formula; space group; system; theory; result
Sr2Zn3Ga4Si; P-4m2; neutral vacancy on the Ga sublattice (V(Ga)) (site 1 of 3), 30-site supercell; r²SCAN+rVV10; density of states within about 0.4 eV of the Fermi level 0.305 states/eV per atom
Co2HfSi2; I4/mmm; Al-for-Si substitution (Al(Si)), 1 in every 10 substituted; HSE; density of states within about 0.4 eV of the Fermi level 0.286 states/eV per atom
Ni4Au2Sn7; C2/m; (100) face, film thickness 13.2 Å; WC; density of states within about 0.2 eV of the Fermi level 0.465 states/eV per atom
Zr6ZnN; P-1; Bi substituting for Zr (13-fold site), 1 in 18; HSE; substitution energy -0.06 eV